Computed values

- gaseous RuCp(dmpd), name: (cyclopentadienyl)(2,4-dimethylpentadienyl)ruthenium: G0W0@ωB97X-D3(BJ)//ωB97X-D3(BJ) (remark: not checked against measurements) binding energy of occupied level 19 (counted from the highest, with levels of like energy grouped) 16.9 eV, binding energy of occupied level 20 (counted from the highest, with levels of like energy grouped) 17.5 eV, binding energy of occupied level 21 (counted from the highest, with levels of like energy grouped) 17.9 eV, binding energy of occupied level 22 (counted from the highest, with levels of like energy grouped) 18.5 eV, binding energy of occupied level 23 (counted from the highest, with levels of like energy grouped) 21.6 eV, binding energy of occupied level 24 (counted from the highest, with levels of like energy grouped) 22.3 eV
- Al(111) (clean surface), ordered monolayer of the alcohol C10H5F17O (R-OH → RO* + ½ H2, R = 1H,1H,2H,2H-perfluorodecyl), coverage 2.42 molecules nm⁻², 1 per surface cell: BEEF-vdW on rev-vdW-DF2 geometries (remark: not checked against measurements; a thicker slab binds a little more weakly) reaction energy per molecule (from the uncoated surface and the gas, negative if favourable) -1.83 eV